gaseous C6HF5, name: pentafluorobenzene / ωB97M-V//ωB97X-D3(BJ) (remark: not checked against measurements) / vertical detachment energy of the anion: 1.35 eV
gaseous AlCl3(PMe3), name: trichloro(trimethylphosphine)aluminium / ωB97M-V//ωB97X-D3(BJ) (remark: not checked against measurements; the ion is at best metastable) / anion VDE (anion is a weakly bound complex of fragments): 2.71 eV
gaseous ZrCp, name: (cyclopentadienyl)zirconium / r2SCAN-D4//ωB97X-D3(BJ) (remark: not checked against measurements) / vertical detachment energy of the anion: 0.64 eV
gaseous MnOCl2, name: dichlorooxomanganese / B2GP-PLYP-D3(BJ)//ωB97X-D3(BJ) (remark: not checked against measurements) / vertical detachment energy of the anion: 4.51 eV
gaseous Mo(tBu)Cl5, name: (tert-butyl)pentachloromolybdenum / r2SCAN-D4//ωB97X-D3(BJ) (remark: not checked against measurements; lacks the spin-orbit correction) / vertical detachment energy of the rearranged anion: 2.22 eV
gaseous HfF4(thf), name: tetrafluoro(tetrahydrofuran)hafnium / ωB97M-V//ωB97X-D3(BJ) (remark: not checked against measurements; the ion is at best metastable) / vertical detachment energy of the anion: 1.67 eV
gaseous CoCl2(OH), name: dichloro(hydroxo)cobalt / ωB97M-V//ωB97X-D3(BJ) (remark: not checked against measurements; not a one-electron transition, so may not be a spectrum's first strong band) / vertical detachment energy of the anion: 4.47 eV
gaseous HfCl(OMe)3, name: chlorotrimethoxohafnium / B2GP-PLYP-D3(BJ)//ωB97X-D3(BJ) (remark: not checked against measurements; the ion is at best metastable) / vertical detachment energy of the anion: 1.60 eV
gaseous WCl(NH2), name: amidochlorotungsten / r2SCAN-D4//ωB97X-D3(BJ) (remark: not checked against measurements) / vertical detachment energy of the anion: 0.99 eV
gaseous BCl2(NH2), name: aminodichloroborane / PBE0-D3(BJ)//ωB97X-D3(BJ) (remark: not checked against measurements; the ion is at best metastable) / vertical detachment energy of the anion: 0.80 eV
gaseous Fe(iPr-amd), name: (N,N'-diisopropylacetamidinato)iron / ωB97M-V//ωB97X-D3(BJ) (remark: not checked against measurements) / vertical detachment energy of the anion: 0.67 eV
gaseous ZrF(NMe2), name: (dimethylamido)fluorozirconium / r2SCAN-D4//ωB97X-D3(BJ) (remark: not checked against measurements) / vertical detachment energy of the anion: 0.59 eV
gaseous MoCl2(CO), name: carbonyldichloromolybdenum / r2SCAN-D4//ωB97X-D3(BJ) (remark: not checked against measurements) / vertical detachment energy of the anion: 2.72 eV
gaseous Mo(CNMe), name: (methyl isocyanide)molybdenum / r2SCAN-D4//ωB97X-D3(BJ) (remark: not checked against measurements) / vertical detachment energy of the anion: 0.65 eV
gaseous CoH(chd), name: (1,3-cyclohexadiene)hydridocobalt / B2GP-PLYP-D3(BJ)//ωB97X-D3(BJ) (remark: not checked against measurements; a ground state's spin is unsure) / vertical detachment energy of the anion: 1.27 eV
gaseous Hthd, name: 2,2,6,6-tetramethyl-3,5-heptanedione (enol) / r2SCAN-D4//ωB97X-D3(BJ) (remark: not checked against measurements; more diffuse functions might bind the anion more; the ion is at best metastable) / vertical detachment energy of the anion: 0.29 eV
gaseous FeH2(CO), name: carbonyldihydridoiron / CCSD(T)//ωB97X-D3(BJ) (remark: not checked against measurements; spin-contaminated) / vertical detachment energy of the anion: 2.13 eV
gaseous Zr(SH), name: (sulfanyl)zirconium / PBE0-D3(BJ)//ωB97X-D3(BJ) (remark: not checked against measurements) / vertical detachment energy of the rearranged anion: 1.52 eV
gaseous TiI2, name: titanium diiodide / CCSD(T)//ωB97X-D3(BJ) (remark: not checked against measurements; a ground state's spin is unsure; probably a little low, as the bonds to iodine come out too short) / vertical detachment energy of the anion: 1.63 eV
gaseous FeF, name: iron monofluoride / B2GP-PLYP-D3(BJ)//ωB97X-D3(BJ) (remark: not checked against measurements) / vertical detachment energy of the anion: 1.35 eV
gaseous Co(SiCl3)(CO)2, name: dicarbonyl(trichlorosilyl)cobalt / B2GP-PLYP-D3(BJ)//ωB97X-D3(BJ) (remark: not checked against measurements; spin-contaminated) / vertical detachment energy of the anion: 3.04 eV
gaseous C2HF3, name: trifluoroethylene / B2GP-PLYP-D3(BJ)//ωB97X-D3(BJ) (remark: not checked against measurements; the ion is at best metastable) / vertical detachment energy of the anion: 1.10 eV
gaseous Mo(NMe2)4, name: tetrakis(dimethylamido)molybdenum / ωB97M-V//ωB97X-D3(BJ) (remark: not checked against measurements; spin-contaminated; the ion is at best metastable) / vertical detachment energy of the anion: 0.52 eV
gaseous CoOBr2, name: dibromooxocobalt / r2SCAN-D4//ωB97X-D3(BJ) (remark: not checked against measurements; the double hybrid and the other functionals disagree; an electronic state is unsure; not a one-electron transition, so may not be a spectrum's first strong band) / vertical detachment energy of the anion: 4.33 eV